Simulation summary

LDA gives YFI2 in P63/mmc, no. 194 a hole effective mass mh* harmonically averaged over directions of 0.584 m_0, a Hill shear modulus of 18.68 GPa, an isotropic Young's modulus in the Voigt–Reuss–Hill (VRH) scheme of 47.65 GPa, an elastic modulus C11 of 102.4 GPa and an elastic modulus C12 of 41.18 GPa. TM gives SrSn2S3 in P-3m1, no. 164 a hole effective mass mh* harmonically averaged over directions of 0.237 m_0. TASK gives Mg3BeP2O in P4/mmm a hole effective mass mh* harmonically averaged over directions of 0.502 m_0. LDA (VWN) gives Ba2AlAsO6 in Fm-3m, no. 225 (remark: doubtful) a hole effective mass mh* harmonically averaged over directions of 1.010 m_0. r2SCAN predicts that ScAgHfS4 in Imma has a hole effective mass mh* harmonically averaged over directions of 0.412 m_0. PBEsol gives KLiBe2P2 in P-3m1, no. 164 (remark: doubtful) a hole effective mass mh* harmonically averaged over directions of 0.438 m_0. rSCAN gives ZrAuAl in F-43m, no. 216 a hole effective mass mh* harmonically averaged over directions of 0.294 m_0. r2SCAN predicts that RbPbSbBr2Cl4 in C2, no. 5 (remark: doubtful) has a hole effective mass mh* harmonically averaged over directions of 3.250 m_0.